Simulation summary

compound  symmetry  case  method  remark  result
SnS-structured monolayer GeS  -  at +4% biaxial strain, relaxed from a polar start  LDA  not checked against measurements  2D membrane stress in the armchair (AC) direction (+ tensile, − compressive) 1.77 N/m; 2D stress in the zigzag direction (tensile positive) 2.83 N/m
bare copper(111)  -  bis(cyclopentadienyl)cobalt adsorbed, 0.88 nm² cell  r2SCAN+rVV10  -  molecular adsorption energy (negative if bound) -1.14 eV
TiN  Fm-3m, no. 225  interstitial boron atom (B$_\text{i}$), another low site, B next to 4 N, 1.84 Å from the nearest ideal N site  RPBE on rescaled r2SCAN geometries  not checked against measurements  ZPE-uncorrected site energy measured from the r2SCAN-preferred boron site (coordination of 3 N and 1 Ti) 0.01 eV
adsorbate-free CoSi$_2$(111) cut to expose an intact Si-Co-Si sandwich layer  -  C atom (bonded to 3 H and Pt; 6.3 Å above the adsorbate-free surface's top heavy atom) of intact adsorbed Pt(MeCp)Me3, coverage 0.91 per nm²  RPBE ΔSCF on r2SCAN+rVV10 geometries  not checked against measurements; a charge-transfer final state, so the main line may lie higher  shift in carbon 1s binding energy from that of carbon bonded to 3 H and Pt in gaseous trimethyl(methylcyclopentadienyl)platinum(IV), after addition of the adsorbate-free surface's work function -0.03 eV
Ga-As bond breaking by H$_3$PO$_4$(aq) in GaAs modeled as a Ga(OH)$_2$(H$_2$O)-AsH$_2$ cluster  -  4 further explicit waters, etchant at 1 mol/L, a path on which the metal first binds the new group  ωB97M-V/C-PCM//B3LYP-D4  this method missed its lab check; the change with temperature is unreliable; the metal has fewer neighbors than in many solids, so may react far more easily than its film; the metal may hold too few waters; ωB97M-V's barriers on metals are below measured ones  log10(k$_{Eyring}$/s⁻¹) per bond at 80 °C with 1 mol/L etchant -2.9; log10(k$_{Eyring}$/s⁻¹) per bond at 160 °C with 1 mol/L etchant 0.0
a 4-atom Ru cluster on bare monoclinic ZrO2(-111)  -  unreacted with the surface  HSE06+D3(BJ)//r2SCAN+rVV10  the same calculation in r2SCAN+rVV10 missed its lab check; the program warned about an electronic state  energy of the heaped or upright form less the flat-lying form 0.19 eV
wurtzite BeO  -  germanium-for-beryllium substitution (Ge$_\text{Be}$), neutral, 1e20 defects/cm³  r2SCAN + T-matrix and Boltzmann transport  this method missed its lab check  phonon thermal conductivity normal to the c-axis at room temperature 117 W m-1 K-1; lattice thermal conductivity along the c axis at room temperature 123 W m-1 K-1
a free-standing (001) film of 6 cation layers cut from polar orthorhombic (Pca21) HfO2  -  polar axis c, 1×2 cell, with 1 × (O²⁻ added on the positive face and O²⁻ taken off on the negative face) per 52 Å² cell  r2SCAN+rVV10  the same calculation in HSE06 missed its lab check; the k-mesh can miss a band edge  ionization energy from the bulk VBM at the positive polar surface 7.65 eV; ionization energy from the bulk VBM at the negative polar surface 8.16 eV
O-deficient, Ca-doped monoclinic Hf$_{0.5}$Zr$_{0.5}$O$_2$ (P21/c), 3.12% of cation sites holding Ca and 1.56% of O sites empty for charge neutrality  -  clamped to the polar phase's (001) plane at 0% biaxial strain, in its own lowest orientation, one quasi-random Zr16Hf15CaO63 cell  r2SCAN  not checked against measurements  mean static dielectric constant at fixed strain 18.8; out-of-plane static permittivity at fixed strain, long axis along the film normal and twofold axis in plane 15.9; direction-averaged optical permittivity 4.66; minimum principal static dielectric constant (clamped, constant strain) 15.5; intermediate principal value of the clamped static dielectric tensor 20.3; maximum principal static dielectric constant, strain-clamped 20.5
diamond cubic Si  -  tin–carbon defect pair (Sn$_\text{Si}$–C$_\text{Si}$), charge 0, C3v symmetry  PBEsol at r2SCAN's lattice  -  average C–Si bond length (3 bonds of the defect C, 64-site supercell, single k-point) 1.980 angstrom
bilayer-stepped 4H-SiC(0001), otherwise H-saturated  -  reaction SiHCl3(g) → SiHCl2* + Cl* (dissociative adsorption) at two neighbouring atoms of a step's edge (bare C and bare C), 2.62 nm² cell  r2SCAN+rVV10  -  zero-point energy correction to the reaction energy from the separated reactants to the product 0.07 eV
[W(OH)₃(H₂O)₃]+ in water  -  distorted octahedral, triplet  ωB97M-V/SMD//B3LYP-D4 with no outer waters  -  lowest W–OH WBI 0.75; highest Wiberg bond index (WBI) between W and a hydroxide ligand 0.86; lowest W–O(H2O) WBI 0.27; largest W–water Wiberg bond order 0.38
CoCp(CO)2 adsorbed on Ge(100)-(2×1), with one H on each dimer atom  -  coverage 0.78 per nm², intact  r2SCAN+rVV10  -  net Bader charge of the adsorbate -0.03 e; ΔE$_{vac}$ on adsorption -0.15 eV
gaseous Ti(C5Me5)(OMe)2  -  name: dimethoxo(pentamethylcyclopentadienyl)titanium  binary-encounter-Bethe (BEB) theory on Hartree-Fock orbitals with an ωB97M-V threshold  not checked against measurements; Hartree-Fock's electronic state may differ from DFT's  peak value of the total electron ionisation cross-section Q$_{ion}$ 36.0 Å²; peak position of the electron-impact ionization cross section 77 eV
low-density non-crystalline InGaZnO$_4$ (mass density 5.53 g/cm³)  -  Ga atom (bonded to 4 O; 2.42 Å from the defect) at interstitial H (charge +1; as a hydroxyl; nearest metals Zn at 2.3 Å, Ga at 2.4 Å, Zn at 2.8 Å, Zn at 2.9 Å and Zn at 3.1 Å)  r2SCAN  such values missed their lab check; a learned potential made the glass  ⁷¹Ga C_Q 22.9 MHz; quadrupolar asymmetry parameter η$_Q$ 0.67
the gas-phase reaction AlH2(NEt2) → AlH(NEt2) + H  -  -  a collision-limit estimate on r2SCAN-D4//PBE0-D3(BJ)  not checked against measurements  upper-limit estimate of log10(k$_∞$ / s⁻¹) at T = 200 °C -20.5; upper-limit estimate of log10(k$_∞$ / s⁻¹) at T = 300 °C -13.9; upper-limit estimate of log10(k$_∞$ / s⁻¹) at T = 400 °C -9.3
non-polar orthorhombic (Pbcn) Hf0.5Zr0.5O2 with Al on 3.12% of the cation sites and Ta on 3.12% of the cation sites  -  stress-free, one quasi-random Hf15Zr15AlTaO64 cell  r2SCAN+rVV10  -  average Bader charge per Al atom 2.60 e; average Bader charge per Hf atom 2.73 e; average Bader charge per Zr atom 2.70 e; average Bader charge per Ta atom 3.06 e; average Bader charge per O atom -1.36 e
amorphous mixed oxide of indium, gallium and zinc in the atomic proportions 5:1:3  -  Ga atom (bonded to 4 O; 3.04 Å from the defect) at interstitial H (charge +1; as a hydroxyl; nearest metals Zn at 2.3 Å, In at 2.6 Å, In at 2.7 Å, In at 2.7 Å and Zn at 3.0 Å)  r2SCAN  such values missed their lab check; a learned potential made the glass  ⁷¹Ga C_Q -18.1 MHz; quadrupolar asymmetry parameter η$_Q$ 0.17
an isolated pair of neutral Ti and Cd atoms  -  lowest electronic state found, positive if the Cd end is positive  scalar-relativistic r2SCAN  -  μ(R = 0.7 Å) -2.99 D; μ(R = 0.8 Å) -2.81 D; μ(R = 0.9 Å) -3.19 D; μ(R = 1 Å) -3.82 D; μ(R = 1.1 Å) -4.46 D; μ(R = 1.2 Å) -5.07 D
ligand substitution [Cu(H$_2$O)$_4$]⁺ + NO$_3$⁻ → [Cu(NO$_3$)(H$_2$O)$_3$] + H$_2$O in aqueous solution  -  ligand, in any protonation state: nitrate  LC-ωPBE-D3(BJ)/SMD//B3LYP-D4 with no outer waters  the same calculation in ωB97M-V/SMD missed its lab check; the method's mean absolute error on like measurements is 8.8 log units  base-10 logarithm of the binding constant K at 25 °C 0.5
3C-SiC (space group F-43m) doped with 3.0×10²¹ cm⁻³ As occupying 6.25% of the C sites  -  periodic array of neutral dopants, at the undoped r2SCAN lattice, no spin-orbit coupling  r2SCAN  the same calculation in HSE06 missed its lab check; the Fermi level is uncertain  E$_F$ − E$_V$ 2.199 eV
Mo–ring bond cleavage in adsorbed Mo(cyclo[CCHCHCHCHCH]) on Mo(111), giving Mo* and cyclo[CCHCHCHCHCH]*  -  -  r2SCAN+rVV10//rev-vdW-DF2  the same calculation in rev-vdW-DF2 missed its lab check; no saddle was found on the path  maximum energy along the proposed reaction path, relative to the adsorbed reactant 1.19 eV
Al(CH3)3 adsorbed on Al-terminated Al3Ti(110)  -  -  rev-vdW-DF2  this method missed its lab check; some starts fell apart, so it may be short-lived  adsorption energy, with more negative values meaning stronger binding -0.94 eV; formation energy relative to Al(s), CH$_4$(g) and H$_2$(g) 1.07 eV
the aqueous equilibrium [Ta(C2H3O2)(OH)4(H2O)] ⇌ [Ta(C2H3O2)(OH)5]⁻ + H⁺  -  ligand, in any protonation state: acetate  DLPNO-CCSD(T)/CBS//B3LYP-D4 plus ωB97M-V/SMD solvation with no outer waters and a literature proton hydration energy  the same calculation in ωB97M-V/SMD missed its lab check; the method's mean absolute error on like measurements is 4.4 log units  pKa (25 °C) 6.4
the gas-phase dissociative ionization e⁻ + S(OH) → S + OH⁺ + 2 e⁻  -  -  r2SCAN-D4//ωB97X-D3(BJ)  not checked against measurements  thermochemical onset at 0 K 16.30 eV
amorphous In-Ga-Zn oxide (In:Ga:Zn = 2:2:1)  -  O atom (bonded to 1 In, 1 Ga and 1 Zn at 1.84 to 2.08 Å), defect-free, quenched sample 1  HSE06 on r2SCAN geometries  such values missed their lab check; a learned potential made the glass  ¹⁷O C_Q 4.96 MHz
the Σ39 (752)[-111] symmetric tilt grain boundary in bcc Nb  -  -  r2SCAN  this method missed its lab check  E$_{GB}$ 1.095 J/m²; excess volume per area, ΔV/A 0.11 angstrom
(101)-oriented α-cristobalite SiO$_2$ with a single-silanol surface concentration of 4.9 × 10¹⁴ cm⁻²  -  C atom (in a molecule with no bond to the surface; bonded to 2 H, N and C; one of 8 alike) of intact adsorbed Hf(NEt2)4, coverage 0.61 per nm²  r2SCAN+rVV10  at best metastable, as a reacted form is lower  shortest C-H bond distance 1.09 angstrom; maximum C–H bond length 1.10 angstrom; carbon–nitrogen bond length 1.46 angstrom; C–C bond length 1.53 angstrom; height relative to the topmost heavy atom of the surface before adsorption 6.2 angstrom
the reaction star-C4* → CCC* + C* on Si-terminated TaSi2(10-12)  -  star-C4: three bare carbon atoms around a fourth  harmonic transition-state theory on rev-vdW-DF2  this method missed its lab check on barriers; the surface itself rearranges; a lower minimum than the products' lies just after the saddle  log10 of the reverse rate coefficient in s⁻¹ per surface site at 300 °C, for unit coverages of the reacting species 7.3
bare W(110)  -  full inhibitor layer of benzoic acid (bound by PhCOOH → C7H5O2* + ½ H2), 1.48 nm² cell, 2.0 molecules per nm²  rev-vdW-DF2//r2SCAN+rVV10  r2SCAN+rVV10 missed its lab check on layers' densities and losses  reaction energy per molecule, averaged over the layer -4.13 eV; ΔE for re-adding the most weakly bound molecule to the layer -4.27 eV
VHfSi  P4/nmm, no. 129  -  r2SCAN + Boltzmann transport with electron-phonon scattering  this method missed its lab check  phonon-limited electrical resistivity along a at 295 K 12.2 μΩ cm; ρ$_{ph}$ along the c axis at 295 K 27.9 μΩ cm; phonon-limited electrical resistivity at 295 K from the direction-averaged conductivity 15.1 μΩ cm; electron mean free path at 295 K, ρλ/ρ$_{ph}$ 11.0 nm
protonolysis reaction MoO$_2$F$_2$(g) + CH$_3$OH(g) → MoO$_2$(CH$_3$O)F(g) + HF(g)  -  -  transition-state theory with Eckart tunneling on CCSD(T)//ωB97X-D3(BJ)  the same calculation in ωB97M-V missed its lab check on rates; its basis overbinds saddles with such heavy atoms, so the barrier is probably too low  log10 of the high-pressure-limit rate constant (cm³ molecule⁻¹ s⁻¹) at 100 °C -14.6; log10 of the high-pressure-limit rate constant (cm³ molecule⁻¹ s⁻¹) at 200 °C -14.5; log10 of the high-pressure-limit rate constant (cm³ molecule⁻¹ s⁻¹) at 300 °C -14.5; log10 of the high-pressure-limit rate constant (cm³ molecule⁻¹ s⁻¹) at 400 °C -14.4